kagome metal CsTi3Bi5; GGA-PBEsol; energy of formation: -0.3 eV per atom